First-principles data

formula  space group  case  functional  remark  result
the reaction Mo((CH3)3CN)2* → Mo(CH3C(CH2)(CH3)N)((CH3)3CN)* + H* on Mo/Si-terminated tetragonal MoSi2(110)  -  -  rev-vdW-DF2  this method missed its lab check  activation barrier from the adsorbed reactant 1.52 eV
wurtzite GaN  #186  Sc_Ga-Nᵢ complex, defect charge +1, total spin 1, approximate point group Cs  r2SCAN on HSE06 geometries  -  net spin on all the Ga atoms 0.14 electrons; net spin on all the N atoms 1.80 electrons; net spin on all the Sc atoms 0.06 electrons
hydroxylated m-HfO₂(1̄11) with 2.3 terminal OH, 2.3 bridging OH and 2.3 H₂O per nm²  -  C atom (bonded to 3 H and C) of intact adsorbed EtSH, adsorbed at a surface density of 0.76 × 10¹⁴ per cm²  r2SCAN ΔSCF on r2SCAN+rVV10 geometries  not checked against measurements  core-level C 1s binding-energy shift (relative to C bonded to 3 H and C in gaseous EtSH) -0.78 eV; initial-state part of the C 1s shift (relative to C bonded to 3 H and C in gaseous EtSH) 0.41 eV; final-state (screening) part of the C 1s shift (relative to C bonded to 3 H and C in gaseous EtSH) -1.19 eV
Rh(C2H4)2(acac) adsorbed on Rh(211) precovered with 7.3 CO per nm²  -  1.78 nm² cell, acac: acetylacetonate  rev-vdW-DF2  -  shortest bond from adsorbate C to surface Rh 2.17 Å; shortest bond from adsorbate O to surface Rh 2.10 Å; longest Rh-C bond length within the adsorbate 2.13 Å; longest C-C bond length within the adsorbate 1.50 Å; longest Rh-O bond length within the adsorbate 2.13 Å; longest C-O bond length within the adsorbate 1.35 Å
c-CCCHCHCH on CoSi₂(110) with mixed Co/Si termination  -  -  optB88-vdW//rev-vdW-DF2  the same calculation in rev-vdW-DF2 missed its lab check; the surface itself rearranges  formation energy (against CH4(g) and H2(g)) 5.32 eV
rutile TiO₂  -  point defect Ru_Ti, charge 0, spin 1, about D2h symmetry, nucleus: Ti with 6 O at 1.91 to 1.99 Å, 3.59 Å from the atom with the most spin, mean of 4 alike  DD-PBE0 on HSE06 geometries  not checked against measurements  quadrupole coupling eQVzz/h of ⁴⁷Ti -17.7 MHz
the gas-phase reaction Sr(NEt2)2 → SrH(NEt2) + EtN=CHMe  -  -  PBE0-D3(BJ)  not checked against measurements; the saddle lies below the separated products  activation entropy at 298 K and 1 bar (one step) -5 J/(mol K)
amorphous In-Ga oxide (In:Ga = 3:1)  -  O atom (bonded to 3 In and 1 Ga; 2.64 Å from the defect) at two interstitial H from a split H2 (charge 0; as one H on metal and a hydroxyl; the metals nearest to either H are In at 1.9 Å, In at 2.4 Å, Ga at 2.4 Å, In at 2.5 Å and In at 2.9 Å)  LAK on r2SCAN geometries  such values missed their lab check; a learned potential made the glass  quadrupole coupling C_Q of ¹⁷O -2.58 MHz
protolysis transition state (WF₆ + CH₃C(O)OH → W(CH₃C(O)O)F₅ + HF, gas phase)  -  singlet reaction channel  ωB97X-V  -  W-F distance (breaking bond) 2.68 Å; W-F Mayer bond order (breaking bond) 0.17; H-O distance (breaking bond) 1.57 Å; H-O Mayer bond order (breaking bond) 0.15; W-O distance (forming bond) 1.91 Å; W-O Mayer bond order (forming bond) 1.00
amorphous indium-gallium oxide (1:1 In:Ga)  -  O atom (bonded to 2 In and 1 Ga; 3.50 Å from the defect) at interstitial H (charge -1; as a hydroxyl; nearest metals Ga at 2.3 Å, In at 2.6 Å, In at 2.7 Å, Ga at 2.7 Å and Ga at 2.7 Å)  HSE06 on r2SCAN geometries  such values missed their lab check; a learned potential made the glass; metals trap two of the electrons, and in HSE06 such forms are almost never as stable as charge +1; includes a lasting rearrangement of the glass  quadrupole coupling C_Q of ¹⁷O 5.15 MHz
clean RuAl(110) surface  -  ordered monolayer of the phosphonic acid C4H11O3P (R-PO(OH)2 → RPO3* + H2, R = butyl)  rev-vdW-DF2  this kind of calculation missed its lab check; r2SCAN+rVV10's magnetism here may be an artefact; at one density or more, the molecules pull a cation off the surface, and may etch it  packing density with the lowest energy per molecule (out of 3.19 and 3.99) 3.19 molecules/nm²
tetragonal (P42/nmc) Hf₀.₅Zr₀.₅O₂:Mg with Mg at a cation-site fraction of 6.25% and compensating V_O at an O-site fraction of 3.12%  -  ε_xx = ε_yy = -2% referred to the polar phase's (111) plane, this phase's own lowest-energy orientation, one SQS realization, Hf₁₅Zr₁₅Mg₂O₆₂  LDA  not checked against measurements; the tetragonal cell is distorted, and is tetragonal only on average  shortest edge of the pseudocubic cell 5.017 Å; middle edge of the pseudocubic cell 5.035 Å; longest edge of the pseudocubic cell 5.085 Å
individual Ga atom on the (100) surface of Al  -  -  transition-state theory on PBEsol with r2SCAN+rVV10's prefactor  the same calculation in r2SCAN+rVV10 missed its lab check on barriers  rate per path of hopping in the easiest direction (25 °C) 11000 s⁻¹; rate per path of hopping in the easiest direction (100 °C) 580000 s⁻¹; rate per path of hopping in the easiest direction (250 °C) 5.3e+07 s⁻¹; rate per path of hopping in the easiest direction (400 °C) 6.5e+08 s⁻¹
aqueous cleavage of the Si-C bond of Si(OH)₂F-CH₂SiH₃ (a cluster model of SiC or SiCO) by two HF molecules  -  associative mechanism, not the lowest pathway located, 3 additional explicit waters, preformed etchant complex at 1 mol/L  ωB97M-V/C-PCM//B3LYP-D4  this method missed its lab check  Gibbs energy barrier at 25 °C (largest rise from the reactants or any minimum reached first) 165.2 kJ/mol
ordered Hf₀.₅Zr₀.₅O₂  #7  Si_Hf-V_O complex, polar orthorhombic phase, Hf and Zr in alternate (001) planes, charge -1, spin 1/2, on the O site with 2 Hf and 1 Zr at a mean 2.11 Å, about C1 symmetry, nucleus: Hf with 6 O at 2.01 to 2.28 Å, 3.29 Å from the atom with the most spin  DD-PBE0 on HSE06 geometries  the isotropic part lacks core polarization  isotropic ¹⁷⁷Hf hyperfine coupling a 24.7 MHz; axial ¹⁷⁷Hf hyperfine coupling b (A∥ = a + 2b) 3.02 MHz
bare Ru(0001)  -  band of the bend of CH bonded to two C and two Ru (the 3rd highest in wavenumber of 3 such; 2 modes per cell) at the reacting site after the step RuCp2 → C10H9Ru* + H* (RuCp2 dissociates at a C-H bond of a ring), 1.0 nm² cell  r2SCAN+rVV10  such values missed their lab check in r2SCAN+rVV10; the product may have lower forms  harmonic wavenumber of the band's lowest mode 736 cm-1; harmonic wavenumber of the band's highest mode 751 cm-1
Si(100)-(2×1):H,NH₂ (one of each per dimer, NH₂ at the same end of every dimer in a row)  -  band of the Si-N stretch of NH2 bonded to Si (3 modes per cell) at the reacting site before the step N-H* + SiMe3(NMe2) → N-SiMe3* + HNMe2, simulation cell of 1.2 nm²  rev-vdW-DF2  not checked against measurements  infrared intensity (per cell, field normal to the surface) 28 km/mol
amorphous indium gallium zinc oxide with an atomic ratio of In:Ga:Zn = 1:1:2  -  18 In atoms, melt-quench model no. 8, without defects  r2SCAN  not checked against measurements; a learned potential made the glass  standard deviation over atoms of the initial-state In 1s shift 0.27 eV; lowest initial-state In 1s binding-energy shift (relative to their mean) -0.57 eV; highest initial-state In 1s binding-energy shift (relative to their mean) 0.45 eV
amorphous gallium-zinc oxide (2:1 Ga:Zn)  -  O atom (bonded to 2 Ga and 1 Zn; 3.47 Å from the defect) at an O vacancy holding one H (charge +1; as H on metal; the missing O was bonded to 2 Ga and 1 Zn; nearest metals Zn at 1.7 Å, Ga at 1.8 Å, Ga at 3.1 Å, Ga at 3.3 Å and Ga at 3.3 Å)  r2SCAN  not checked against measurements; a learned potential made the glass; without the cell's charged background, about 0.2 eV higher per unit of positive charge; with the core hole its sign may differ  initial-state O 1s binding-energy shift (relative to its element's mean in the defect-free film) -0.29 eV; initial-state O 1s binding-energy shift (relative to the same atom without the defect) -0.28 eV
amorphous indium gallium zinc oxide with an atomic ratio of In:Ga:Zn = 10:1:1  -  In atom (bonded to 5 O at 2.07 to 2.22 Å), melt-quench model no. 5, without defects  r2SCAN with semicore states  such values missed their lab check, which had only other elements; a learned potential made the glass  quadrupole coupling C_Q of ¹¹⁵In 195 MHz
3C-SiC  -  point defect Mg_Si, 3C polytype, charge +1, spin 3/2, about Td symmetry, nucleus: Si with 4 C at 1.88 to 1.89 Å, 3.58 Å from the atom with the most spin, mean of 6 alike  r2SCAN on HSE06 geometries  the isotropic part lacks core polarization  isotropic ²⁹Si hyperfine coupling a 0.80 MHz; axial ²⁹Si hyperfine coupling b (A∥ = a + 2b) -0.10 MHz
In/Lu co-substituted wurtzite AlN with cation-site fractions of 8.33% In and 8.33% Lu  -  stress-free, single Al₄₀In₄Lu₄N₄₈ special quasirandom structure, collective polarization reversal through the hexagonal-BN-like intermediate  LDA  the same calculation in r2SCAN+rVV10 missed its lab check; real films switch at far lower fields  intrinsic coercive field from the path's steepest slope (forward) 27.3 MV/cm; intrinsic coercive field from the path's steepest slope (backward) 26.5 MV/cm
hydroxylated α-Al2O3(0001), with 5.1 terminal OH and 5.1 bridging OH per nm²  -  surface O atom (bonded to 2 H and Al; donating an H bond to O; 0.3 Å below the adsorbate-free surface's top heavy atom) beside intact adsorbed MeOH, coverage 0.73 per nm²  PBEsol ΔSCF on r2SCAN+rVV10 geometries  a bond of the surface opens  core-level O 1s binding energy (from the vacuum level of the adsorbate-free surface, calibrated to one measured line) 539.57 eV; core-level O 1s binding-energy shift (relative to the substrate's own line) 3.06 eV
Ag  Fm-3m  Mn on Ag's site next to a vacancy of Ag, in the lowest form on its migration path  PBEsol  -  local moment on the solute 4.1 μB; change in the total moment from the defect 4.5 μB